Simulation summary

Calculations on the recoil ejection of Si from the surface of β-phase Si3N4(0001), clean and reconstructed (kick 50° from the outward normal at a random open azimuth to the Si atom, which has 3 Si-N bonds to the surface and lies 0.66 Å below the highest atom, 1.50 nm² cell at 0 K, one trajectory after a recoil of 22.33 eV, the departing fragment being the kicked atoms with any ligands that hung on them, less any that have broken away) with r²SCAN molecular dynamics yield a total on-site magnetic moment of the departing fragment's atoms at 6.87 fs of 0.00 μB, a total on-site magnetic moment of the departing fragment's atoms at 13.76 fs of 0.19 μB, a total on-site magnetic moment of the departing fragment's atoms at 19.99 fs of 0.04 μB, a total on-site magnetic moment of the departing fragment's atoms at 26.7 fs of 0.01 μB, a total on-site magnetic moment of the departing fragment's atoms at 34.34 fs of 0.05 μB and a total on-site magnetic moment of the departing fragment's atoms at 45.14 fs of 0.09 μB.
Calculations on the recoil ejection of Zn(OH2) from the surface of non-crystalline InGaZnO4 with OH, rearranged, then with added HF at an areal density of 5.2 nm⁻² (centre-of-mass kick of 14.45 eV on Zn(OH2) along the outward normal, anchored by 2 Zn-O and 2 Zn-F bonds, Zn 2.09 Å under the highest atom, 1.16 nm² cell, 0 K, one trajectory, fragment defined as the kicked atoms plus attached ligands, excluding any that came off) with r²SCAN molecular dynamics (remark: may be off, as the trajectory didn't conserve energy well; a learned potential made the glass) yield a total on-site magnetic moment of the departing fragment's atoms at 8.8 fs of 0.00 μB, a total on-site magnetic moment of the departing fragment's atoms at 17.8 fs of 0.00 μB, a total on-site magnetic moment of the departing fragment's atoms at 28.3 fs of 0.00 μB, a total on-site magnetic moment of the departing fragment's atoms at 38.8 fs of 0.00 μB, a total on-site magnetic moment of the departing fragment's atoms at 52.3 fs of 0.00 μB and a total on-site magnetic moment of the departing fragment's atoms at 68.8 fs of 0.18 μB.
Calculations on the recoil ejection of SiO2 from the surface of Si0.5Ge0.5(100)-(2×1), with one H on each dimer atom, then modified (added O: 3.3 per nm²) (kick along the outward normal to the group SiO2 as a whole with ligands that it shared with its neighbours, which has 1 Si-Ge, 1 Si-O and 2 O-Si bonds to the surface and whose Si lies 2.69 Å below the highest atom, 1.22 nm² cell at 0 K, one trajectory after a recoil of 16.15 eV, the departing fragment being the kicked atoms with any ligands that hung on them, less any that have broken away) with r²SCAN molecular dynamics yield a total on-site magnetic moment of the departing fragment's atoms at 83.02 fs of 0.36 μB, a total on-site magnetic moment of the departing fragment's atoms at 100.85 fs of 0.40 μB, a total on-site magnetic moment of the departing fragment's atoms at 123.35 fs of 0.47 μB and a total on-site magnetic moment of the departing fragment's atoms at 157.85 fs of 0.01 μB.
Calculations on the recoil ejection of AlF from the surface of initially clean Al(111) with 10.9 F atoms added per nm² (outward normal recoil of the entire AlF group, E = 8.323 eV (4 Al-F bonds to the substrate, Al depth 1.55 Å from the topmost atom), 0.83 nm² lateral cell, 0 K, 1 trajectory, ejected fragment = kicked atoms + ligands carried along − any that split off) with r²SCAN molecular dynamics yield a total on-site magnetic moment of the departing fragment's atoms at 9.01 fs of 0.00 μB, a total on-site magnetic moment of the departing fragment's atoms at 21.26 fs of 0.00 μB, a total on-site magnetic moment of the departing fragment's atoms at 36.84 fs of 0.31 μB, a total on-site magnetic moment of the departing fragment's atoms at 59.1 fs of 0.29 μB, a total on-site magnetic moment of the departing fragment's atoms at 86.66 fs of 0.30 μB and a total on-site magnetic moment of the departing fragment's atoms at 119.35 fs of 0.29 μB.
Calculations on the recoil ejection of SO from the surface of monolayer of MoS2, then modified (S replaced by 2 O: 2.9 per nm²) (outward normal recoil of the entire SO group, E = 2.449 eV (2 S-O bonds to the substrate, S depth 0.87 Å from the topmost atom), 1.40 nm² lateral cell, 0 K, 1 trajectory, ejected fragment = kicked atoms + ligands carried along − any that split off) with r²SCAN molecular dynamics (remark: may be off, as the trajectory didn't conserve energy well) yield a total on-site magnetic moment of the departing fragment's atoms at 469.8 fs of 0.00 μB and a total on-site magnetic moment of the departing fragment's atoms at 556.8 fs of 0.00 μB.
Calculations on the recoil ejection of MoH from the surface of initially bare Mo(110), then modified (added H: 4.8 per nm²) (kick along the outward normal to the group MoH as a whole with ligands that it shared with its neighbours, which has 10 Mo-Mo, 1 Mo-H and 2 H-Mo bonds to the surface and whose Mo lies 1.10 Å below the highest atom, 0.84 nm² cell at 0 K, one trajectory after a recoil of 7.958 eV, the departing fragment being the kicked atoms with any ligands that hung on them, less any that have broken away) with r²SCAN molecular dynamics yield a total on-site magnetic moment of the departing fragment's atoms at 13.99 fs of 0.00 μB, a total on-site magnetic moment of the departing fragment's atoms at 27.19 fs of 2.24 μB, a total on-site magnetic moment of the departing fragment's atoms at 44.79 fs of 3.03 μB, a total on-site magnetic moment of the departing fragment's atoms at 62.39 fs of 3.70 μB, a total on-site magnetic moment of the departing fragment's atoms at 84.39 fs of 4.13 μB and a total on-site magnetic moment of the departing fragment's atoms at 110.79 fs of 4.32 μB.
With r²SCAN molecular dynamics, we obtain for the recoil ejection of HfF from the surface of reconstructed m-HfO2(001) (initially bare) with 0.9 per nm² of O→2 F substitutions (outward-normal kick to the whole HfF group incl. shared ligands, 6 Hf-O and 1 F-Hf bonds to the surface, Hf 1.42 Å below the highest atom, 1.06 nm² cell, 0 K, one trajectory, 23.85 eV recoil, departing fragment = kicked atoms plus ligands that stayed on them, minus any that broke away) a total on-site magnetic moment of the departing fragment's atoms at 100.01 fs of 0.00 μB, a total on-site magnetic moment of the departing fragment's atoms at 122.41 fs of 0.00 μB, a total on-site magnetic moment of the departing fragment's atoms at 149.62 fs of 0.00 μB, a total on-site magnetic moment of the departing fragment's atoms at 179.3 fs of 0.00 μB, a total on-site magnetic moment of the departing fragment's atoms at 211.15 fs of 0.00 μB and a total on-site magnetic moment of the departing fragment's atoms at 259.93 fs of 0.00 μB.
With r²SCAN molecular dynamics, we obtain for the recoil ejection of Zr from the surface of clean m-ZrO2(-111) (kick along the outward normal to the Zr atom, which has 6 Zr-O bonds to the surface and lies 0.90 Å below the highest atom, 1.33 nm² cell at 0 K, one trajectory after a recoil of 18.23 eV, the departing fragment being the kicked atoms with any ligands that hung on them, less any that have broken away) a total on-site magnetic moment of the departing fragment's atoms at 104.51 fs of 0.00 μB, a total on-site magnetic moment of the departing fragment's atoms at 140.74 fs of 0.00 μB, a total on-site magnetic moment of the departing fragment's atoms at 179.33 fs of 0.00 μB and a total on-site magnetic moment of the departing fragment's atoms at 222.34 fs of 0.00 μB.
Calculations on the recoil ejection of AlF from the surface of rearranged form of amorphous Al2O3 with F, then modified (O replaced by 2 F: 5.4 per nm²) (E_kick = 13.33 eV away from the surface along its normal, on AlF as a whole incl. bridging ligands, single run, 1 Al-O, 3 Al-F and 1 F-Al anchoring bonds, Al 2.14 Å below the topmost atom, 1.11 nm² cell, 0 K, fragment tracked as kicked atoms with attached ligands, dissociated ones removed) with r²SCAN molecular dynamics (remark: a learned potential made the glass) yield a total on-site magnetic moment of the departing fragment's atoms at 91.34 fs of 0.00 μB, a total on-site magnetic moment of the departing fragment's atoms at 117.52 fs of 0.00 μB and a total on-site magnetic moment of the departing fragment's atoms at 278.93 fs of 0.00 μB.
With r²SCAN molecular dynamics, we obtain for the recoil ejection of SiBr from the surface of hydrogen-terminated silicon (100)-(2×1) with singly capped dimer atoms and 0.8 × 10¹⁴ cm⁻² of bromine in place of hydrogen (kick along the outward normal to the group SiBr as a whole, which has 3 Si-Si bonds to the surface and whose Si lies 2.08 Å below the highest atom, 1.18 nm² cell at 0 K, one trajectory after a recoil of 19.06 eV, the departing fragment being the kicked atoms with any ligands that hung on them, less any that have broken away) a total on-site magnetic moment of the departing fragment's atoms at 72.03 fs of 0.00 μB, a total on-site magnetic moment of the departing fragment's atoms at 85.81 fs of 0.00 μB and a total on-site magnetic moment of the departing fragment's atoms at 98.13 fs of 0.03 μB.